Simulation summary

## antifluorite Mg2Ge in Fm-3m
DFT (r2SCAN) results
elongation of the crystal's equilibrium form: 1
Wulff shape flatness: 1
proportion of the equilibrium particle surface occupied by the dominant facet type: 100 %
average surface energy γ_avg of the Wulff particle: 0.653 J/m²
formation energy at a particle size of 5 nm: -0.227 eV per atom
sphericity of the equilibrium crystal shape: 0.85

## Fe(SeO3)F in P2_1/c, #14
r²SCAN+U results
elongation of the crystal's equilibrium form: 1.15
Wulff shape flatness: 1.208
proportion of the equilibrium particle surface occupied by the dominant facet type: 29 %
average surface energy γ_avg of the Wulff particle: 0.55 J/m²
formation energy at a particle size of 5 nm: -1.467 eV per atom
sphericity of the equilibrium crystal shape: 0.90

## ScMo in P4/nmm
r²SCAN+rVV10 results
elongation of the crystal's equilibrium form: 1
Wulff shape flatness: 1.87
proportion of the equilibrium particle surface occupied by the dominant facet type: 46 %
average surface energy γ_avg of the Wulff particle: 1.578 J/m²
formation energy at a particle size of 5 nm: 0.299 eV per atom
sphericity of the equilibrium crystal shape: 0.85

## Sc2Sb in P4/nmm, #129
DFT (r2SCAN) results
elongation of the crystal's equilibrium form: 1
Wulff shape flatness: 1.17
average surface energy γ_avg of the Wulff particle: 0.987 J/m²
formation energy at a particle size of 5 nm: -0.709 eV per atom
sphericity of the equilibrium crystal shape: 0.90

## SiO2 in Ibam
DFT (r2SCAN) results
remark: with most of the surface rearranged
elongation of the crystal's equilibrium form: 1.03
Wulff shape flatness: 1.26
proportion of the equilibrium particle surface occupied by the dominant facet type: 28 %
average surface energy γ_avg of the Wulff particle: 1.743 J/m²
formation energy at a particle size of 5 nm: -2.832 eV per atom
sphericity of the equilibrium crystal shape: 0.91
observed: SiO2 (amorphous): mean surface energy = 0.259 J/m² (296 K, surface in air, HF solution calorimetry)

## HfZn2Sn in P4/mmm, #123
r²SCAN+rVV10 results
elongation of the crystal's equilibrium form: 1
Wulff shape flatness: 1.02
average surface energy γ_avg of the Wulff particle: 1.333 J/m²
formation energy at a particle size of 5 nm: -0.064 eV per atom
sphericity of the equilibrium crystal shape: 0.94

## MnFe2Sn3 in Cmmm, #65
DFT (r2SCAN) results
elongation of the crystal's equilibrium form: 1.04
Wulff shape flatness: 1.022
average surface energy γ_avg of the Wulff particle: 1.05 J/m²
formation energy at a particle size of 5 nm: 0.179 eV per atom
sphericity of the equilibrium crystal shape: 0.94

## Pd4PbSnBi2 in Cm, #8
r²SCAN+rVV10 results
elongation of the crystal's equilibrium form: 1.04
Wulff shape flatness: 1.14
proportion of the equilibrium particle surface occupied by the dominant facet type: 47 %
average surface energy γ_avg of the Wulff particle: 0.849 J/m²
formation energy at a particle size of 5 nm: -0.190 eV per atom
sphericity of the equilibrium crystal shape: 0.90

## Hg2GeSiAs4 in I-4
r²SCAN+rVV10 results
elongation of the crystal's equilibrium form: 1.02
Wulff shape flatness: 1
proportion of the equilibrium particle surface occupied by the dominant facet type: 23 %
average surface energy γ_avg of the Wulff particle: 0.67 J/m²
formation energy at a particle size of 5 nm: 0.112 eV per atom
sphericity of the equilibrium crystal shape: 0.97

## γ′-Ni3Al in Pm-3m
r²SCAN+rVV10 results
elongation of the crystal's equilibrium form: 1
Wulff shape flatness: 1
proportion of the equilibrium particle surface occupied by the dominant facet type: 56 %
average surface energy γ_avg of the Wulff particle: 2.562 J/m²
formation energy at a particle size of 5 nm: -0.199 eV per atom
sphericity of the equilibrium crystal shape: 0.94

## Cu4Ge in I4/m
DFT (r2SCAN) results
elongation of the crystal's equilibrium form: 1.05
Wulff shape flatness: 1
proportion of the equilibrium particle surface occupied by the dominant facet type: 57 %
average surface energy γ_avg of the Wulff particle: 1.224 J/m²
formation energy at a particle size of 5 nm: 0.140 eV per atom
sphericity of the equilibrium crystal shape: 0.93

## alpha-Ta2C in P-3m1, #164
DFT (r2SCAN) results
elongation of the crystal's equilibrium form: 1.01
Wulff shape flatness: 1
proportion of the equilibrium particle surface occupied by the dominant facet type: 74.6 %
average surface energy γ_avg of the Wulff particle: 2.85 J/m²
formation energy at a particle size of 5 nm: -0.363 eV per atom
sphericity of the equilibrium crystal shape: 0.88